Cs2TcCl4F2 [C2/m] was studied in r2SCAN+rVV10, where its electron density of states mass equals 19 m_e, its effective density of conduction states at 300 K equals 2.1e+21 per cm³, its distance to the next conduction band of its spin equals 0.46 eV, its hole mass equals 9.6 m_e, its hole density of states mass equals 11 m_e and its effective density of valence states at 300 K equals 9.7e+20 per cm³. Within r2SCAN+rVV10, LaZnInSe$_3$ [P2$_1$/m, No. 11] is found to have an electron density of states mass of 0.59 m_e, an effective density of conduction states at 300 K of 1.1e+19 per cm³, a distance to the next conduction band of 0.11 eV, a hole mass of 0.97 m_e, a hole density of states mass of 1.8 m_e and an effective density of valence states at 300 K of 5.9e+19 per cm³.